r²SCAN+rVV10 predicts that one bismuth atom on an unsupported 1T-phase HfSe2 monolayer with one selenium vacancy on the upper side (at the highest point of the minimum-energy path through the sheet) (remark: the spin state depends on the k-mesh) has a Hirshfeld moment of Bi of 0.00 μB and a net spin moment of 1 μB.

r²SCAN+rVV10 gives single bismuth adatom on suspended monolayer SnS2 (1T polytype) without defects (at the highest point of the minimum-energy path through the sheet) (remark: the spin state depends on the k-mesh) a Hirshfeld moment of Bi of 0.02 μB and a net spin moment of 1 μB.